formula & space group & case & theory & remark & result \\
\hline
MgNb$_{2}$O$_{6}$ (magnesium niobate) & P4$_{2}$/mnm & mobile electrons & HSE06 + SOC & - & Seebeck coefficient at 300 K (doping 1e+18 per cm³) -666 μV/K; Seebeck coefficient at 300 K (doping 1e+19 per cm³) -468 μV/K; Seebeck coefficient at 300 K (doping 1e+20 per cm³) -270 μV/K; Seebeck coefficient at 300 K (doping 1e+21 per cm³) -83 μV/K \\
BaGaTaO$_{5}$ & C2/c & mobile electrons & HSE06 + SOC & - & Seebeck coefficient at 900 K (doping 1e+18 per cm³) -664 μV/K; Seebeck coefficient at 900 K (doping 1e+19 per cm³) -467 μV/K; Seebeck coefficient at 900 K (doping 1e+20 per cm³) -278 μV/K; Seebeck coefficient at 900 K (doping 1e+21 per cm³) -130 μV/K \\
α-magnesium nitride & - & - & r²SCAN & - & mean on site force constant (Mg) 179 N/m; mean on site force constant (N) 203 N/m \\
Al$_{2}$SeS$_{2}$ & I4$_{1}$md & 600 K & r²SCAN+rVV10 & - & frequency below which heat is carried in 100 nm grains (50%) 63 cm-1; frequency below which heat is carried in 100 nm grains (90%) 236 cm-1 \\
Zn$_{3}$MnTe$_{4}$ & P-43m & - & r²SCAN+rVV10 & - & vibrational free energy (50 K) 22 meV/atom; vibrational free energy (100 K) 16 meV/atom; vibrational free energy (200 K) -10 meV/atom; vibrational free energy (298 K) -47 meV/atom; vibrational free energy (600 K) -205 meV/atom; vibrational free energy (1000 K) -475 meV/atom \\
BaSn3Te4 & Cmmm & holes & r²SCAN + SOC & The undoped crystal's own electrons and holes change the coefficient by 10 μV/K or more up to 10¹⁸ per cm³ at 600 K and up to 10¹⁹ at 900 K, and the second set's often at heavier doping and lower temperature too. Those values, of which some even have their sign reversed, hang on the gap, and on giving electrons and holes the same relaxation time. r2SCAN usually makes a gap too narrow. HSE06 gives these bands a gap of 0.41 eV & Seebeck coefficient at 900 K (doping 1e+18 per cm³) -3 μV/K; Seebeck coefficient at 900 K (doping 1e+19 per cm³) 259 μV/K; Seebeck coefficient at 900 K (doping 1e+20 per cm³) 242 μV/K; Seebeck coefficient at 900 K (doping 1e+21 per cm³) 117 μV/K \\
double perovskite strontium aluminum tantalate & - & hole transport & r²SCAN + SOC & - & Seebeck coefficient at 600 K (doping 1e+18 per cm³) 801 μV/K; Seebeck coefficient at 600 K (doping 1e+19 per cm³) 603 μV/K; Seebeck coefficient at 600 K (doping 1e+20 per cm³) 405 μV/K; Seebeck coefficient at 600 K (doping 1e+21 per cm³) 212 μV/K \\
CaCu$_{3}$O$_{4}$ & Cmmm & 300 K & r²SCAN & - & lattice thermal conductivity within one 100 nm grain (a) 6.3 W/(m K); lattice thermal conductivity within one 100 nm grain (b) 5.2 W/(m K); lattice thermal conductivity within one 100 nm grain (c) 3.0 W/(m K) \\
GeSe & R-3m & holes & HSE06 + SOC & - & highest power factor over relaxation time (300 K) 5.0 ×10¹⁰ W/(m K² s); highest power factor over relaxation time (600 K) 11 ×10¹⁰ W/(m K² s); highest power factor over relaxation time (900 K) 18 ×10¹⁰ W/(m K² s) \\
Cu$_{2}$HgGeTeSe$_{3}$ & Cm & mobile electrons & r²SCAN + SOC & The undoped crystal's own electrons and holes change the coefficient by 10 μV/K or more up to 10¹⁹ per cm³ at 300 K, up to 10¹⁹ at 600 K and up to 10²⁰ at 900 K, and the second set's often at heavier doping and lower temperature too. Those values hang on the overlap, and on giving electrons and holes the same relaxation time. r2SCAN can close a real gap. HSE06 gives these bands a gap of 0.38 eV & Seebeck coefficient at 900 K (doping 1e+18 per cm³) -55 μV/K; Seebeck coefficient at 900 K (doping 1e+19 per cm³) -67 μV/K; Seebeck coefficient at 900 K (doping 1e+20 per cm³) -110 μV/K \\
LiAlSi & F-43m & - & r²SCAN & - & isochoric specific heat at 298 K 1.01 J/(g K) \\
half-Heusler ErAuSn & F-43m & holes & HSE & - & highest power factor over relaxation time (300 K) 12 ×10¹⁰ W/(m K² s); highest power factor over relaxation time (600 K) 31 ×10¹⁰ W/(m K² s); highest power factor over relaxation time (900 K) 53 ×10¹⁰ W/(m K² s) \\
U$_{2}$AsN$_{2}$ & P-3m1 & - & r²SCAN & - & energy of formation -1.57 eV/atom \\
Y2Ge2O7 & C2/m & - & r²SCAN & - & strongest infrared line 719 cm-1; strongest infrared line's intensity 1628 km/mol; total infrared intensity 8244 km/mol; highest polar longitudinal frequency 1006 cm-1 \\
KCr3S5 & C2/m & - & r²SCAN & - & calculated band gap 1.34 eV \\
Pd$_{2}$CrO$_{6}$ & P-1 & - & r²SCAN+rVV10 & - & rms displacement along one axis at 298 K (Pd) 0.069 Å; rms displacement along one axis at 298 K (Cr) 0.096 Å; rms displacement along one axis at 298 K (O) 0.085 Å \\